First-principles data

reaction Ir(CH3C(O)CHC(CH2)O)(acac)* → Ir(acac)* + CH3C(O)CHC(CH2)O* on Al/Ir-terminated IrAl(110), acac: acetylacetonate | rev-vdW-DF2 | r(Ir···O) of the scissile bond in the transition structure 2.47 Å | abs(ν_imag) at the TS, rigid slab 88 cm-1 | net Bader charge of the adsorbate at the transition state -1.51 e
3C-SiC, B_C–B_Si pair, 3C polytype, charge +1, spin 1/2, about Cs symmetry, nucleus: Si with 3 C at 1.87 to 1.90 Å and 1 B at 1.93 Å, 1.93 Å from the atom with the most spin | HSE06 (remark: probably depends on the cell's size; the isotropic part lacks core polarization) | weakest principal silicon-29 hyperfine coupling 16.6 MHz | intermediate-magnitude principal value of the ²⁹Si hyperfine tensor 16.9 MHz | largest-magnitude principal value of the ²⁹Si hyperfine tensor 18.6 MHz